DFT results

interstitial oxygen near the interface between amorphous HfO2 and monolayer WS2, 0.3 Å into the monolayer WS2 from interface 1, bonded to 3 Hf at charge +1, bonded to 3 Hf at charge -2; HSE06+D3(BJ) (remark: one site in one model; includes a wider rearrangement of the stack; the defect moves or rebonds away from this site; not converged with the cell's size; its depth differs with its charge; this method missed its lab check; includes rebonding); offset ΔQ of the potential energy minima in the configuration coordinate diagram, 0/-2 16.8 amu^½ Å
AlTi2C in P63/mmc, #194, W interstitial migration; optB86b-vdW on r2SCAN geometries (remark: not checked against measurements; a lower, disordered structure isn't counted); true interstitial energy above the ground-state configuration on a host lattice site 0.03 eV
gas-phase protolysis PtH(CH3)2Cp + H2 → PtH2(CH3)Cp + CH4; transition-state theory with Eckart tunneling on PBE0-D3(BJ)//ωB97X-D3(BJ) (remark: the same calculation in ωB97M-V missed its lab check on rates; part of the path wasn't followed, so the barrier may be higher); log₁₀ of the second-order rate constant (cm³ molecule⁻¹ s⁻¹) in the infinite-pressure limit at 100 °C -36.5; log₁₀ of the second-order rate constant (cm³ molecule⁻¹ s⁻¹) in the infinite-pressure limit at 200 °C -31.4; log₁₀ of the second-order rate constant (cm³ molecule⁻¹ s⁻¹) in the infinite-pressure limit at 300 °C -28.0; log₁₀ of the second-order rate constant (cm³ molecule⁻¹ s⁻¹) in the infinite-pressure limit at 400 °C -25.6
Zr in P63/mmc, #194, cleavage along the (0001) plane, cut between atomic planes 2.58 Å apart; r²SCAN (remark: not checked against measurements; r2SCAN probably overstates the clean faces' magnetism); relaxed work of separation W_sep in the 1×1 surface cell (both surfaces combined) 3.43 J/m²; unrelaxed work of separation (both surfaces combined) 3.53 J/m²; maximum traction under rigid separation 18.4 GPa; critical opening δc at peak cohesive stress 0.95 Å; rigid W_sep per broken bond 0.67 eV
CoSi2 in Fm-3m, #225, fluorite-type structure, in tension along [211], other stresses relaxed; r²SCAN (remark: past the first instability in r2SCAN); deformation energy ΔE at 10% strain in tension 67.4 meV/atom; deformation energy ΔE at 11.2% strain in tension 82.7 meV/atom; deformation energy ΔE at 11.9% strain in tension 90.4 meV/atom; deformation energy ΔE at 12.5% strain in tension 98.2 meV/atom; deformation energy ΔE at 13.8% strain in tension 115.0 meV/atom; deformation energy ΔE at 15% strain in tension 133.9 meV/atom
otherwise clean Si(001)-2×1, reaction SnH3* → SnH2* + H* (decomposition of an adsorbed fragment; the group's H moves to a surface Si atom that is three or more bonds from its site, and its Sn atom bonds to a surface Si atom that is two bonds from its site) at the two atoms of one dimer (Si-SnH3 and Si-H), 2.36 nm² cell; RPBE//r2SCAN+rVV10 (remark: not checked against measurements; a state with two lone dangling bonds may have a lower, spin-polarized form); reaction energy -0.77 eV
rutile TiO2 codoped with 2 Sc_Ti and 1 Mo_Ti per 16 f.u., lowest arrangement found, stress-free, space group Fmm2, the ideal rutile cell's axes a ≤ b; LDA (remark: not checked against measurements; the rutile cell can't hold a distortion that may lower it; functionals give different space groups); lattice parameter along the a axis 4.580 Å; length of lattice vector b 4.580 Å; unit-cell edge length c 2.950 Å; formula unit volume Vfu 30.95 Å³
pristine AlN(10-10), C atom (in C4F3; bonded to F and C, and to Al of the surface) of reacted hexafluorobutadiene (split into 3 × F (on Al) and C4F3 (on Al and N)), coverage 1.08 per nm²; HSE06 ΔSCF on r2SCAN+rVV10 geometries (remark: its lab check passed, but had no case like this; other products may be lower); C 1s binding energy (referenced to the vacuum level of the adsorbate-free surface, calibrated to one measured line) 290.32 eV
bare Al(111), ordered monolayer of the carboxylic acid C13H26O2 (R-COOH → RCOO* + ½ H2, R = dodecyl), 4.15 molecules per nm², 2 per cell; optB88-vdW on rev-vdW-DF2 geometries (remark: this kind of calculation missed its lab check; such changes were mostly too negative; noisy by about 0.05 eV; a thicker slab binds a little more weakly); work function shift relative to the uncoated surface -1.53 eV
α-cristobalite SiO2(101) with a single-silanol density of 4.9 nm⁻², band of the O-H stretch of weakly hydrogen-bonded OH bonded to Si (one mode per cell) at the reacting site before the step O-HfCl3* + NH3 → O-HfCl2(NH2)* + HCl (earlier: HfCl4 binds at O-H and loses Cl as HCl), 1.6 nm² cell; r2SCAN+rVV10 (remark: not checked against measurements); infrared intensity I⊥ (per cell, field perpendicular to the surface plane) 2.7 km/mol
orthorhombic (Pca2_1) Hf0.5Zr0.5O2(001) ferroelectric capacitor with Mo(110) electrodes at zero bias, 8 cation planes thick, ordered alloy, bcc Mo strained to fit the film, abrupt single-domain model, polarization counted from cubic fluorite, with V in place of all the outermost cations and 1/2 O added for each outermost cation at its top interface; LDA on r2SCAN+rVV10 geometries (remark: not checked against measurements); energy difference between polarization states (up minus down) -0.81 J/m²
HfB2 in P6/mmm, #191, Mn interstitial migration; optB86b-vdW on r2SCAN geometries (remark: not checked against measurements; may not be converged with the cell's size); solution energy at the highest saddle point, relative to bulk Mn 9.87 eV